DFT results

Calculations on a 3-layer stack of MoSi2N4 in AbBcBbA BcCaCcB CbBaBbC stacking (sites lettered from the bottom, anions in capitals) with rev-vdW-DF2 with spin-orbit coupling (remark: not checked against measurements) yield an Ev(Γ) vs. top-surface vacuum level of -5.430 eV, a fraction of the VBM state localized on layer 1 from the bottom of 87 %, a fraction of the VBM state localized on layer 2 from the bottom of 12 %, a fraction of the VBM state localized on layer 3 from the bottom of 1 %, an energy of the conduction band bottom at K with the top-side vacuum level set to zero of -3.836 eV and a projected weight of the lowest-energy conduction band state on layer 1 from the bottom of 0.00 %.

With rev-vdW-DF2, we obtain for a 4-layer stack of InSe in AbbA BccB CaaC AccA stacking (sites lettered from the bottom, anions in capitals) (remark: not checked against measurements) a VBM relative to the vacuum level above of -5.643 eV and a conduction band minimum relative to the top vacuum level of -5.041 eV.

Calculations on an antiparallel WS₂-on-MoS₂ heterobilayer with AbA CbC stacking (sites lettered from the bottom, anions in capitals, strained to a common lattice) with HSE06 on r2SCAN+rVV10 geometries (remark: not checked against measurements) yield an Ev(Γ) vs. top-surface vacuum level of -5.853 eV, a fraction of the VBM state localized on layer 1 from the bottom of 37 %, a fraction of the VBM state localized on layer 2 from the bottom of 63 %, an energy of the conduction band bottom at K with the top-side vacuum level set to zero of -4.203 eV, a projected weight of the lowest-energy conduction band state on layer 1 from the bottom of 100 % and a projected weight of the lowest-energy conduction band state on layer 2 from the bottom of 0.00 %.

Calculations on monolayer H-MoTe2 on a polar monolayer of α-In2Se3 (2×2 on √3×√3 cells, rotated by 30°, the polar layer strained to fit, the polar layer's dipole away from H-MoTe2, which lies on its sixfold side) with optB86b-vdW (remark: not checked against measurements; rough, as the gap is nearly or fully closed) yield a VBM relative to the vacuum level above of -5.045 eV and a conduction band minimum relative to the top vacuum level of -5.070 eV.

Calculations on an SnS-type monolayer of SnTe (at +4% biaxial strain, relaxed from a polar start) with PBEsol with spin-orbit coupling (remark: not checked against measurements) yield a valence band maximum relative to the vacuum above (at 0.76 of the way from Γ to X) of -4.475 eV and a conduction band minimum relative to the vacuum above (at 0.80 of the way from Γ to X) of -3.675 eV.

With r2SCAN+rVV10, we obtain for 2D GeSe (monolayer, SnS prototype) (at +2% biaxial strain, relaxed from a polar start) (remark: not checked against measurements) a valence band maximum relative to the vacuum above (at 0.76 of the way from Γ to X) of -5.212 eV and a conduction band minimum relative to the vacuum above (at 0.76 of the way from Γ to X) of -3.329 eV.

Calculations on a bilayer of WSSe (Se-W-S from the bottom) on MoSe2 in AbA CbC stacking (sites lettered from the bottom, anions in capitals, strained to a common lattice) with rev-vdW-DF2 with spin-orbit coupling (remark: not checked against measurements) yield an absolute K-point VBM position (referenced to the vacuum above) of -5.820 eV, a fraction of the VBM state localized on layer 1 from the bottom of 1 %, a fraction of the VBM state localized on layer 2 from the bottom of 99 %, an energy of the conduction band bottom at 0.55 of the Γ-to-K line with the top-side vacuum level set to zero of -4.728 eV, a projected weight of the lowest-energy conduction band state on layer 1 from the bottom of 80 % and a projected weight of the lowest-energy conduction band state on layer 2 from the bottom of 20 %.

Calculations on a parallel bilayer of MoSe2 in AbA BcB stacking (at +2% biaxial strain, sites lettered from the bottom, anions in capitals) with r2SCAN+rVV10 (remark: not checked against measurements) yield an Ev(Γ) vs. top-surface vacuum level of -5.283 eV, a fraction of the VBM state localized on layer 1 from the bottom of 46 %, a fraction of the VBM state localized on layer 2 from the bottom of 54 %, an energy of the conduction band bottom at K with the top-side vacuum level set to zero of -4.355 eV, a projected weight of the lowest-energy conduction band state on layer 1 from the bottom of 100 % and a projected weight of the lowest-energy conduction band state on layer 2 from the bottom of 0.00 %.

With HSE06 on r2SCAN+rVV10 geometries, we obtain for a rhombohedrally stacked H-MoTe₂ bilayer (AbA/BcB from bottom to top) (at -2% biaxial strain, sites lettered from the bottom, anions in capitals) (remark: not checked against measurements) an absolute K-point VBM position (referenced to the vacuum above) of -5.127 eV, a fraction of the VBM state localized on layer 1 from the bottom of 1 %, a fraction of the VBM state localized on layer 2 from the bottom of 99 %, an energy of the conduction band bottom at 0.58 of the Γ-to-K line with the top-side vacuum level set to zero of -3.708 eV, a projected weight of the lowest-energy conduction band state on layer 1 from the bottom of 58 % and a projected weight of the lowest-energy conduction band state on layer 2 from the bottom of 42 %.

With r2SCAN+rVV10, we obtain for ML α-In₂Se₃ (at +4% biaxial strain, relaxed from a polar start, fourfold metal below and sixfold above) (remark: not checked against measurements) a VBM vs. upper vacuum level (at 0.41 of Γ→M) of -6.880 eV and a conduction band minimum at Γ relative to the top vacuum level of -5.878 eV.

Calculations on the SWSe/SeWS bilayer of Janus WSSe in the AbA BcB configuration (sites lettered from the bottom, anions in capitals) with r2SCAN+rVV10 (remark: not checked against measurements) yield an Ev(Γ) vs. top-surface vacuum level of -5.859 eV, a fraction of the VBM state localized on layer 1 from the bottom of 45 %, a fraction of the VBM state localized on layer 2 from the bottom of 55 %, an energy of the conduction band bottom at 0.55 of the Γ-to-K line with the top-side vacuum level set to zero of -4.251 eV, a projected weight of the lowest-energy conduction band state on layer 1 from the bottom of 57 % and a projected weight of the lowest-energy conduction band state on layer 2 from the bottom of 43 %.

Calculations on a 5-layer stack of GaSe in AbbA BccB CaaC AbbA BccB stacking (sites lettered from the bottom, anions in capitals) with DFT-LDA (remark: not checked against measurements) yield a VBM relative to the vacuum level above of -5.321 eV and a conduction band minimum relative to the top vacuum level of -4.219 eV.

Calculations on a 3-layer stack of MoS2 in AbA BcB CbC stacking (sites lettered from the bottom, anions in capitals) with r2SCAN+rVV10 (remark: not checked against measurements) yield an Ev(Γ) vs. top-surface vacuum level of -5.606 eV, a fraction of the VBM state localized on layer 1 from the bottom of 19 %, a fraction of the VBM state localized on layer 2 from the bottom of 59 %, a fraction of the VBM state localized on layer 3 from the bottom of 21 %, an energy of the conduction band bottom at K with the top-side vacuum level set to zero of -4.438 eV and a projected weight of the lowest-energy conduction band state on layer 1 from the bottom of 100 %.

With rev-vdW-DF2, we obtain for a 5-layer stack of WS2 in AbA CaC BcB AbA BaB stacking (sites lettered from the bottom, anions in capitals) (remark: not checked against measurements) a VBM relative to the vacuum level above of -5.271 eV and a conduction band minimum relative to the top vacuum level of -4.243 eV.

With r2SCAN+rVV10, we obtain for the SnS₂ (top)/H-MoTe₂ (bottom) bilayer with antiparallel alignment and AbA BaC stacking (sites lettered from the bottom, anions in capitals, strained to a common lattice) (remark: not checked against measurements) an absolute K-point VBM position (referenced to the vacuum above) of -5.272 eV, a fraction of the VBM state localized on layer 1 from the bottom of 100 %, a fraction of the VBM state localized on layer 2 from the bottom of 0.00 %, a conduction band edge at M with respect to the vacuum level above the slab of -5.076 eV, a projected weight of the lowest-energy conduction band state on layer 1 from the bottom of 6 % and a projected weight of the lowest-energy conduction band state on layer 2 from the bottom of 94 %.

Calculations on a single WS₂ sheet placed on a single polar sheet of CuBiP₂S₆ (2×2 on 1×1 cells, the polar layer strained to fit, the polar layer's dipole away from WS2, which lies on its side without the Cu) with optB86b-vdW (remark: not checked against measurements) yield a VBM relative to the vacuum level above of -5.887 eV and a conduction band minimum relative to the top vacuum level of -4.385 eV.